We ran HSE06 ΔSCF on an O atom (bonded to 1 Si at 1.63 Å and 2 Hf at 2.08 to 2.22 Å; 4.7 Å from the defect's centre; 1.0 Å into the amorphous HfO2 from the interface) at an O vacancy (charge -2; 3.1 Å into the amorphous SiO2 from the interface) in a stack of a-HfO2/a-SiO2 stack (remark: atoms' shifts narrowly missed their lab check; one small model of the interface) and found that its oxygen 1s binding energy minus its average over the interior of the amorphous HfO2 lacking the defect is 0.24 eV. We ran r2SCAN+rVV10 on the reaction C2H3O2* + H* → AcOH at a full inhibitor layer of acetic acid (bound by AcOH + OH* → C2H3O2* + H2O; 3.4 per nm²) on non-crystalline SiO2 with 4.1 surface OH groups per square nanometer (slab cell with a surface area of 1.45 nm²) (remark: one patch of a glass that a learned potential made; the slab has a lower form) and found that its Bader charge on the reacting Si atom in the transition state is 3.35 e and its Bader charge on the reacting H atom in the transition state is 0.65 e. We ran ωB97X-D3(BJ) on gaseous AlCl(PH3) (name: chloro(phosphine)aluminium) and found that its zero-point energy is 0.743 eV, its lowest harmonic vibrational frequency is 91 cm⁻¹ and its highest normal-mode frequency (harmonic) is 2499 cm⁻¹. When the rock-salt TiC(001) / hcp Ru(0001) junction (stack order bottom → top, 10:15 coincidence-lattice match, strained by at most 1.3%, twist angle 4° between consecutive crystals' close-packed rows) is calculated with PBEsol + Landauer transport (remark: the same calculation in r2SCAN missed its lab check on sharp joins of pure metals; an idealized interface), the specific resistance is 5.31 fΩ m², the average reflection probability for electrons incident from the lower TiC is 54.5 %, the mean electron reflection probability for incidence from the upper Ru is 91.8 % and the specific Landauer conductance (per unit area) is 0.1378 ×10¹⁵ S/m². We ran r2SCAN-D4//ωB97X-D3(BJ) on the gas-phase dissociation HfCpBr2 → HfCpBr + Br (remark: not checked against measurements; a ground state's spin is unsure) and found that its bond dissociation energy D_0 is 4.73 eV. When a Si atom (in C6H15NSi; bonded to 2 H and N, and to 3 W of the surface) of reacted SiH3(NiPr2) (split into C6H16NSi (on W) and H (on W)) on bare W(110) (coverage 0.88 per nm²) is calculated with r2SCAN+rVV10 (remark: other products may be lower), the smallest bond length d(Si–H) is 1.49 angstrom, the max. Si-H bond distance is 1.71 angstrom, the length of the Si–N bond is 1.85 angstrom, the shortest Si(adsorbate)–W(surface) bond length is 2.53 angstrom, the largest Si(adsorbate)–W(surface) bond distance is 2.76 angstrom and the vertical offset Δz from the highest non-H atom of the pre-adsorption surface is 2.0 angstrom. When monoclinic Hf0.5Zr0.5O2 of space group P21/c doped with Y (6.25% of cation sites) and Ga (6.25% of cation sites), compensated by vacancies on 3.12% of O sites (zero pressure, one Hf14Zr14Y2Ga2O62 SQS) is calculated with r2SCAN+rVV10 (remark: not checked against measurements), the pseudocubic lattice parameter, shortest axis is 5.134 angstrom, the bpc (apc ≤ bpc ≤ cpc) is 5.174 angstrom and the longest pseudocubic lattice constant is 5.298 angstrom. We ran hybrid DFT (HSE06) on a F–Au defect pair (F_i–Au_Si) in diamond cubic silicon (charge -1, spin 1/2, about Cs symmetry, nucleus: F with 1 Si at 1.63 Å, part of the defect, 2.67 Å from the atom with the most spin) (remark: sensitive to the k-mesh; rough, as it's sensitive to the k-mesh; in a test radical the isotropic part was over 25% off the all-electron value) and found that its isotropic ¹⁹F hyperfine coupling constant is 64.2 MHz and its anisotropic ¹⁹F hyperfine constant b (A∥ = a + 2b) is 8.71 MHz. When the gas-phase dissociation PCl2(NEtMe) → PCl2 + NEtMe is calculated with PBE0-D3(BJ)//ωB97X-D3(BJ) (remark: not checked against measurements), the bond dissociation energy D_0 is 2.94 eV. When Hf-site Cr (CrHf) in monoclinic hafnium oxide (P2_1/c) (charge 0, spin 1, about C1 symmetry, nucleus: Cr with 6 O at 1.80 to 2.28 Å, part of the defect and with the most spin) is calculated with r2SCAN on HSE06 geometries, the Voronoi spin population of the atom is 2.034 electrons. When the breakup of the free negative ion CrO2Br2⁻ into CrOBr2⁻ and O fragments is calculated with ωB97M-V//ωB97X-D3(BJ) (remark: not checked against measurements; unsure, as CCSD(T) disagrees; the double hybrid and the other functionals disagree), the reaction energy for dissociation at 0 K is 4.48 eV. When a Si atom (bonded to N and 3 C; one of 2 alike) of intact adsorbed SiMe3(NHSiMe3) on bare Mo(110) (coverage 0.89 per nm²) is calculated with r2SCAN ΔSCF on r2SCAN+rVV10 geometries (remark: its lab check passed, but had no case like this; the hole is probably overscreened in this small cell), the EB(Si 2p3/2) (EF = 0, calibrated to one experimental line) is 101.28 eV. When an O atom (neighbours Ga at 1.90 Å (which has 4 O), In at 2.13 Å (4 O), Ga at 2.19 Å (5 O), In at 2.37 Å (6 O); 2.39 Å from the defect) at interstitial H (charge 0; as H on metal; nearest metals In at 2.3 Å, Ga at 2.3 Å, In at 2.4 Å, Ga at 2.4 Å and Ga at 2.9 Å) in a-InGaZnO (In:Ga:Zn = 2:2:1) is calculated with HSE06 on r2SCAN geometries (remark: a learned potential made the glass; this form is never the stable one in HSE06), the isotropic component of the ¹⁷O hyperfine tensor is -20.3 MHz, the smallest-magnitude principal component of the oxygen-17 hyperfine interaction is -6.2 MHz, the principal ¹⁷O HFCC (middle in magnitude) is -6.6 MHz and the principal value of A(¹⁷O) with the largest magnitude is -48.1 MHz. When one NH3 molecule in Si27C18O45H54 model of porous organosilicate glass (SiCOH) with two methyls for every three silicon atoms (lowest-energy interstitial site of one cell, centre 2.77 Å from the nearest pristine host atom, shortest contact with the host H···O 2.31 Å) is calculated with PBE0-D3(BJ) on r2SCAN+rVV10 geometries (remark: not checked against measurements; the glass is a bond-switching model), the gas insertion energy E_ins (w.r.t. the free gas, negative for binding) is -0.44 eV. When a cluster of 3 W atoms on a WSe2 monolayer (putative global minimum, unreacted with the surface) is calculated with DFT (PBEsol) (remark: the same calculation in r2SCAN+rVV10 missed its lab check), the E_f/atom, referenced to the bulk metal is 4.69 eV and the average energy per atom needed to remove all atoms of the cluster from the surface to vacuum as free atoms is 4.46 eV. When a C atom (bonded to O and 2 C) of intact adsorbed hexafluoroacetylacetone (enol) on pristine α-Al2O3(0001) (coverage = 0.73/nm2) is calculated with r2SCAN ΔSCF on r2SCAN+rVV10 geometries (remark: not checked against measurements; at best metastable, as a reacted form is lower; a bond of the surface opens), the C 1s core-level shift vs. gas-phase hexafluoroacetylacetone (reference C bonded to O and 2 C, 1.31, 1.36 and 1.52 Å from its non-H neighbours) is -1.90 eV, the initial-state part of the C 1s shift (relative to C bonded to O and 2 C in gaseous Hhfac, 1.31, 1.36 and 1.52 Å from its heavy neighbours) is -0.96 eV and the final-state (screening) part of the C 1s shift (relative to C bonded to O and 2 C in gaseous Hhfac, 1.31, 1.36 and 1.52 Å from its heavy neighbours) is -0.94 eV. When the reaction Cu* + CH3OH(g) → Cu vacancy holding 1 H + Cu(OCH3)(g) at a top Cu atom (originally bonded to 1 O) on bare Cu2O(111) (1.24 nm² cell) is calculated with rev-vdW-DF2//r2SCAN+rVV10 (remark: r2SCAN+rVV10 missed its lab check on which materials etch; its electronic state is in doubt), the overall reaction energy per atom removed is 2.54 eV. We ran DFT (LDA) on (La,Ce):Hf0.5Zr0.5O2, tetragonal P42/nmc, 6.25% La plus 3.12% Ce cation-site substitution with compensating vacancies on 1.56% of O sites (zero pressure, one Zr15Hf14La2CeO63 SQS) (remark: not checked against measurements) and found that its one third of the trace of the optical dielectric tensor is 5.46. We ran r2SCAN+rVV10 on wurtzite GaN co-doped with Li (16.7% of cation sites) and Nb (16.7% of cation sites) (zero pressure, one Ga32Li8Nb8N48 SQS) (remark: this method missed its lab check; the gap is narrow, which makes responses unsure) and found that its ordinary component of the high-frequency dielectric tensor, E ⊥ c is 6.77 and its optical dielectric constant along the c-axis is 7.27. When Si-site Sb (SbSi) in 4H-silicon carbide (polytype 4H, site Si_h, q = +1, carrier scattering excluded, direction-averaged) is calculated with PBEsol (partly with r2SCAN force constants) + T-matrix and Boltzmann transport (remark: the same calculation in r2SCAN missed its lab check on dopants that give free carriers; the defect's scattering is probably a little low; from a small supercell, whose images affect the defect strongly), the number density of defects degrading the 300 K lattice thermal conductivity by 10% is 1.2e+18 cm^-3 and the number density of defects degrading the 300 K lattice thermal conductivity by 50% is 4e+19 cm^-3. We ran r2SCAN+rVV10//rev-vdW-DF2 on the elementary step NHN* + * → N2* + H* on Cu(111) (remark: the same calculation in rev-vdW-DF2 missed its lab check; the saddle is mainly another motion than the bond's breaking) and found that its activation energy from the adsorbed reactant is 0.45 eV. We ran scalar-relativistic r2SCAN on an isolated pair of neutral La atoms (lowest electronic state found, classical scattering by the repulsive part of the potential, by centre-of-mass energy) (remark: not checked against measurements) and found that its MTCS at 100 eV is 6.39 Å², its MTCS at 300 eV is 3.98 Å², its MTCS at 1000 eV is 2.15 Å² and its MTCS at 3000 eV is 1.15 Å². We ran PBE0-D3(BJ)//ωB97X-D3(BJ) on the gas-phase dissociative electron attachment e⁻ + GeCl2(OEt) → GeCl(OEt)⁻ + Cl (remark: not checked against measurements) and found that its thermodynamic energy threshold E_thr at 0 K is 1.10 eV. We ran DFT (r2SCAN) on an O atom (bonded to 4 In; 3.52 Å from the defect) at interstitial H (charge -1; as a hydroxyl; nearest metals Ga at 2.4 Å, In at 2.6 Å, In at 2.7 Å, Ga at 2.7 Å and Ga at 2.9 Å) in underdense amorphous InGaZnO4 of density 5.53 g/cm³ (remark: such values missed their lab check; a learned potential made the glass; metals trap two of the electrons, and in HSE06 such forms are almost never as stable as charge +1) and found that its C_Q(¹⁷O) is -2.31 MHz and its quadrupolar asymmetry parameter ηQ is 0.48. When the etch step *OH + *OH → *O + H2O(g) (H2O forming from OH and a neighbouring OH; once the site has reacted with 2 HF) on bare MgO(100) slab (1.41 nm² slab model) is calculated with rev-vdW-DF2//r2SCAN+rVV10 (remark: not checked against measurements; a better way to the gas may need less), the E_des of the gaseous product is 1.42 eV. When an O self-interstitial (O_i) in hexagonal lanthanum oxide (P-3m1) (0 charge state, on the 6-fold coordinated O site (O–La = 2.73 Å)) is calculated with DFT (r2SCAN) (remark: such values missed their lab check), the initial-state O 1s core-level shift ΔEB with respect to the perfect crystal for the atom at 0.0 Å from the defect centre is 2.35 eV, the initial-state O 1s core-level shift ΔEB with respect to the perfect crystal for the atom at 1.5 Å from the defect centre is 2.46 eV, the initial-state O 1s core-level shift ΔEB with respect to the perfect crystal for the atom at 2.6 Å from the defect centre is -0.06 eV, the O 1s core-electron binding energy shift ΔCEBE referenced to defect-free bulk (initial-state model, mean of 2 atoms at a distance of 3.2 Å from the defect centre) is 0.02 eV, the O 1s core-electron binding energy shift ΔCEBE referenced to defect-free bulk (initial-state model, mean of 2 atoms at a distance of 3.3 Å from the defect centre) is 0.03 eV and the O 1s core-electron binding energy shift ΔCEBE referenced to defect-free bulk (initial-state model, mean of 2 atoms at a distance of 3.4 Å from the defect centre) is 0.03 eV. When the reaction Ru(tmm)(CO)3 → Ru(tmm)(CO)2* + CO (Ru(tmm)(CO)3 = tricarbonyl(trimethylenemethane)ruthenium) at a full inhibitor layer of acetylacetone (enol) (bound by Hacac + OH* → C5H7O2* + H2O; 3.0 per nm²), less one molecule per cell, on hydroxylated monoclinic ZrO2(-111), with 4.5 bridging OH per nm² (1.33 nm² cell, gas at 10 Pa) is calculated with transition-state theory on r2SCAN+rVV10 (remark: not checked against measurements; a spectator ligand has slipped on or left its metal; the reference layer relaxed to a lower form; with estimated vibrations), the activation energy of the reaction from the adsorbed state, from the local Arrhenius slope at 250 °C is 1.91 eV, the log10 of the attempt frequency for reaction from the adsorbed state in s⁻¹ at 250 °C is 12.9, the log10(k/s⁻¹) from the adsorbed state at 250 °C is -5.6, the log10 of the backward rate constant (s⁻¹) at 250 °C is 9.9 and the log10 of the reactive uptake coefficient at 250 °C is -18.4. We ran rev-vdW-DF2 on CCHCHCCHC adsorbed on Ir(111) and found that its minimum adsorbate–surface C–Ir distance is 1.99 angstrom, its longest C-C bond length in the adsorbate is 1.45 angstrom and its length of the longest C-H bond within the adsorbed species is 1.10 angstrom. We ran RPBE ΔSCF on r2SCAN+rVV10 geometries on a surface Ru atom (bonded to 9 Ru, and to Cl and Si of the adsorbate; level with the adsorbate-free surface's top heavy atom) beside reacted SiHCl3 (split into Cl2Si (on Ru), H (on Ru) and Cl (on Ru)) on bare Ru(0001) (coverage 0.99 per nm²) (remark: its lab check passed, but had no case like this; other products may be lower) and found that its EB(Ru 3d5/2) (EF = 0, calibrated to one experimental line) is 279.78 eV and its Ru 3d5/2 binding energy shift relative to the substrate peak is -0.21 eV. When a Zn atom (bonded to 5 O; 3.46 Å from the defect) at interstitial H (charge +1; as a hydroxyl; nearest metals Zn at 2.5 Å, Zn at 2.6 Å, Zn at 2.6 Å, Zn at 2.9 Å and Zn at 3.0 Å) in a-InGaZnO (In:Ga:Zn = 1:1:2) is calculated with LAK on r2SCAN geometries (remark: such values missed their lab check; a learned potential made the glass; includes a lasting rearrangement of the glass), the ⁶⁷Zn quadrupolar coupling constant C_Q is 18.3 MHz. We ran PBE0-D3(BJ)//ωB97X-D3(BJ) on the gas-phase dissociative electron attachment e⁻ + In(allyl)2 → In(allyl)⁻ + allyl (remark: not checked against measurements) and found that its thermodynamic energy threshold E_thr at 0 K is 0.04 eV. When an O atom (bonded to 1 In and 3 Zn; 2.87 Å from the defect) at an O vacancy holding one H (charge -1; as H on metal; the missing O was bonded to 3 In and 1 Zn; nearest metals In at 1.7 Å, Zn at 2.0 Å, Zn at 2.2 Å, Zn at 2.7 Å and Zn at 3.0 Å) in indium zinc oxide (amorphous, 1 In per 3 Zn) is calculated with DFT (r2SCAN) (remark: not checked against measurements; a learned potential made the glass; it may ionize in a larger cell; metals trap two of the electrons, and in HSE06 such forms are almost never as stable as charge +1; without the cell's charged background, about 0.2 eV higher per unit of positive charge; with the core hole its sign may differ), the initial-state O 1s core-level shift (CLS) from the mean O binding energy in the defect-free film is 0.10 eV and the O 1s binding energy shift in the initial-state approximation, relative to the same atom without the defect is -0.05 eV.